Simulation summary

orthorhombic BiCl2CuS [Cmcm], -2% uniaxial strain along [010]
functional: GGA-PBEsol
remark: doubtful: it relaxed to a cell whose proportions differ from the given one's by over 8%
energy difference ΔE with respect to the unstrained lattice: 0.764 meV atom⁻¹
uniaxial normal stress (compression negative): -0.579 GPa

molybdenum(IV) telluride, freestanding sheet, +1% biaxial strain in its plane
functional: Stillinger-Weber (force field)
energy difference ΔE with respect to the unstrained lattice: 2.471 meV atom⁻¹
mean in-plane 2D stress (positive = tensile): 1.034 N/m

GdScO3 [Pnma], +3% uniaxial strain along [100]
functional: PET-OMat-S (machine-learned potential)
energy difference ΔE with respect to the unstrained lattice: 7.745 meV atom⁻¹
uniaxial normal stress (compression negative): 6.560 GPa

Cu2FeSnSe4 [Fmm2], -2.4% biaxial strain in the (100) plane
functional: MACE-MPA-0 (machine-learned potential)
energy difference ΔE with respect to the unstrained lattice: 7.349 meV atom⁻¹
avg. in-plane stress (+ = tension): -2.070 GPa

monoclinic Co5Fe [Cm], +3.6% shear strain between [001] and [010]
functional: EAM (force field)
energy difference ΔE with respect to the unstrained lattice: 2.128 meV atom⁻¹
shearing stress (τ): 1.744 GPa

tetragonal Hf4SiZn [I422], -1% uniaxial strain along [110]
functional: PET-OMAD-S (machine-learned potential)
energy difference ΔE with respect to the unstrained lattice: 0.747 meV atom⁻¹
uniaxial normal stress (compression negative): -1.340 GPa

cubic caesium tin bromide [Pm-3m], +0.8% biaxial strain in the (001) plane
functional: GGA-PBEsol
remark: doubtful
energy difference ΔE with respect to the unstrained lattice: 0.786 meV atom⁻¹

ZrTi3Si4 [Pm], +3.6% shear strain between [100] and [010]
functional: MACE-MPA-0 (machine-learned potential)
energy difference ΔE with respect to the unstrained lattice: 5.129 meV atom⁻¹
shearing stress (τ): 2.922 GPa

monoclinic C2N4Nb3Ta3 [Pm], -1% biaxial strain in the (010) plane
functional: PET-OMat-S (machine-learned potential)
energy difference ΔE with respect to the unstrained lattice: 4.653 meV atom⁻¹
avg. in-plane stress (+ = tension): -6.229 GPa

monoclinic GaIn3N6Sc2 [Cm], +2.4% biaxial strain in the (001) plane
functional: GGA-PBEsol
energy difference ΔE with respect to the unstrained lattice: 12.80 meV atom⁻¹
avg. in-plane stress (+ = tension): 6.979 GPa

NiAgCu2 [I-4m2], +1.2% uniaxial strain along [110]
functional: EAM (force field)
energy difference ΔE with respect to the unstrained lattice: 0.299 meV atom⁻¹
uniaxial normal stress (compression negative): 0.550 GPa

monoclinic GaInN2 [Cm], -0.5% uniaxial strain along [001]
functional: SevenNet-l3i5 (machine-learned potential)
energy difference ΔE with respect to the unstrained lattice: 0.179 meV atom⁻¹
uniaxial normal stress (compression negative): -0.825 GPa

wurtzite ZnS [P63mc], +2.25% uniaxial strain along [0001]
functional: DFT-LDA
energy difference ΔE with respect to the unstrained lattice: 3.796 meV atom⁻¹
uniaxial normal stress (compression negative): 3.164 GPa

hexagonal LiNRu [P63mc], +2.4% biaxial strain in the (0001) plane, other dimensions held
functional: SevenNet-0 (machine-learned potential)
energy difference ΔE with respect to the unstrained lattice: 8.916 meV atom⁻¹
avg. in-plane stress (+ = tension): 4.661 GPa

trigonal lanthanum lutetium oxide [P3m1], +0.5% biaxial strain in the (0001) plane
functional: MACE-MPA-0 (machine-learned potential)
energy difference ΔE with respect to the unstrained lattice: 0.486 meV atom⁻¹
avg. in-plane stress (+ = tension): 1.066 GPa

Ta2NbN3 [Imm2], +2.4% biaxial strain in the (001) plane
functional: r2SCAN meta-GGA
remark: doubtful
energy difference ΔE with respect to the unstrained lattice: 24.32 meV atom⁻¹

Sr3NbRu2O9 [Cmmm], -1% biaxial strain in the (001) plane
functional: MACE-MPA-0 (machine-learned potential)
energy difference ΔE with respect to the unstrained lattice: 2.063 meV atom⁻¹
avg. in-plane stress (+ = tension): -2.593 GPa

NiAs-type MoN [P63/mmc], +0.5% biaxial strain in the (0001) plane
functional: SevenNet-l3i5 (machine-learned potential)
energy difference ΔE with respect to the unstrained lattice: 0.815 meV atom⁻¹
avg. in-plane stress (+ = tension): 2.551 GPa

rhombohedral GaInPSb [R3m], -0.75% biaxial strain in the (0001) plane
functional: GGA-PBEsol
energy difference ΔE with respect to the unstrained lattice: 1.318 meV atom⁻¹
avg. in-plane stress (+ = tension): -0.996 GPa

rhombohedral Ge3Si7 [R3m], +1.6% biaxial strain in the (010) plane, other dimensions held
functional: PET-OMAD-S (machine-learned potential)
energy difference ΔE with respect to the unstrained lattice: 6.394 meV atom⁻¹
avg. in-plane stress (+ = tension): 2.963 GPa

orthorhombic IrRh [Pmmm], -0.5% uniaxial strain along [001]
functional: PET-MAD-S 1.6 (machine-learned potential)
energy difference ΔE with respect to the unstrained lattice: 0.512 meV atom⁻¹
uniaxial normal stress (compression negative): -2.318 GPa

ZrO2 [Pca21], -1.2% uniaxial strain along [001]
functional: GGA-PBEsol
energy difference ΔE with respect to the unstrained lattice: 1.661 meV atom⁻¹
uniaxial normal stress (compression negative): -3.627 GPa

orthorhombic AuCoSi2 [Pmn21], -1.2% uniaxial strain along [100]
functional: SevenNet-0 (machine-learned potential)
remark: doubtful: it relaxed to a cell whose proportions differ from the given one's by over 8%
energy difference ΔE with respect to the unstrained lattice: 0.314 meV atom⁻¹
uniaxial normal stress (compression negative): -0.589 GPa

rhombohedral La3O6Y [R-3], -1% biaxial strain in the (0001) plane
functional: MACE-MPA-0 (machine-learned potential)
energy difference ΔE with respect to the unstrained lattice: 1.601 meV atom⁻¹
avg. in-plane stress (+ = tension): -1.450 GPa

trigonal MgO3Zn2 [P3m1], +3% biaxial strain in the (0001) plane, other dimensions held
functional: PET-OMAD-S (machine-learned potential)
energy difference ΔE with respect to the unstrained lattice: 19.52 meV atom⁻¹
avg. in-plane stress (+ = tension): 8.262 GPa

monoclinic HfSe6Zr2 [C2/m], +1.6% uniaxial strain along [100]
functional: PBE+D3(BJ)
energy difference ΔE with respect to the unstrained lattice: 2.001 meV atom⁻¹
uniaxial normal stress (compression negative): 1.676 GPa

RuCo2NiSi8 [Cm], +6.75% shear strain between [001] and [010]
functional: GFN1-xTB (tight binding)
remark: doubtful: this method may have relaxed the cell to another structure than the given one
energy difference ΔE with respect to the unstrained lattice: 8.269 meV atom⁻¹
shearing stress (τ): 2.528 GPa

orthorhombic F4MnNi [Cmmm], -2.4% uniaxial strain along [100], other dimensions held
functional: GGA-PBEsol
remark: doubtful
energy difference ΔE with respect to the unstrained lattice: 5.002 meV atom⁻¹

In2GaAlO6 [P-6m2], -2.25% biaxial strain in the (0001) plane
functional: PET-OMat-S (machine-learned potential)
energy difference ΔE with respect to the unstrained lattice: 11.86 meV atom⁻¹
avg. in-plane stress (+ = tension): -7.548 GPa

tetragonal Li6O4Zn [P42/nmc], +1% biaxial strain in the (001) plane
functional: GGA-PBE
energy difference ΔE with respect to the unstrained lattice: 0.888 meV atom⁻¹
avg. in-plane stress (+ = tension): 1.936 GPa

NaLaW2O8 [I-4], +2% uniaxial strain along [001]
functional: PET-OMat-S (machine-learned potential)
energy difference ΔE with respect to the unstrained lattice: 1.336 meV atom⁻¹
uniaxial normal stress (compression negative): 1.486 GPa

beta-AuTi3, -2% biaxial strain in the (001) plane
functional: EAM (force field)
energy difference ΔE with respect to the unstrained lattice: 10.59 meV atom⁻¹
avg. in-plane stress (+ = tension): -4.804 GPa